With HSE06-D3(BJ)//r²SCAN+rVV10, we obtain for the reaction O-SiMe2(OMe)* + H2O → O-SiMe2(OH)* + MeOH (co-reactant's ligand exchange; following O-H* + SiMe2(OMe)2 → O-SiMe2(OMe)* + MeOH; the grafted Si is bonded to one O of the surface) on α-cristobalite SiO2(101) with 4.9 single silanols per nm² (1.63 nm² cell) (remark: not checked against measurements) an E(pre-reaction complex) − E(surface) − E(gas-phase reactant) of -0.78 eV, a ΔE_rxn (separated reactants → separated products) of -0.03 eV, a relative energy of the adsorbed product state before desorption (separated reactants = 0) of -0.85 eV and a desorption energy E_des of the gaseous product of 0.82 eV.

With rev-vdW-DF2, we obtain for the band of the antisymmetric C-H stretch of CH3 bonded to O (2 modes per cell) at the reacting site before the step OMe* → O* + CH3* (earlier: OMe is adsorbed alone) on clean Ru(0001) (1.0 nm² supercell) an avg. bond length (stretching bonds) of 1.102 Å.

With r²SCAN+rVV10, we obtain for the reaction O-H* + SiH(NMe2)3 → O-SiH(NMe2)2* + HNMe2 (first ligand exchange) on hydroxylated m-HfO2(-111) surface with 2.3 nm⁻² terminal and 2.3 nm⁻² bridging OH (1.31 nm² surface cell) (remark: other bonds change too) a ZPE contribution to ΔE_rxn (separated products relative to separated reactants) of 0.03 eV.